{"compound": "Ti2InN MAX phase", "system": "Co replacing Ti, 1 of 16 replaced", "method": "HSE06 hybrid DFT", "remark": "doubtful: it includes the strain energy of another functional's geometry", "substitution energy [eV]": 2.0}
{"compound": "Ta4Cr3", "space_group": "Cmmm", "system": "Nb substituting for Ta (15-fold site), 1 in 16", "method": "GGA-PBEsol", "substitution energy [eV]": 0.1}